Calculated properties

formula, symmetry, system, theory, remark, average electron effective mass [m_e]
Cd₄PbS₃Se₂, R3m, -, DFT-PBEsol, -, 0.17
PdRb₂H₆, Fm-3m, "biaxial ε∥ = -0.5%, (001) plane", DFT (r2SCAN), doubtful, 0.70
Sc2CuAgO4, C2/m, at 4.5 GPa, DFT (r2SCAN), -, 0.68
Pd₂TiZrSi₂, R3m, -, DFT (r2SCAN), -, 0.96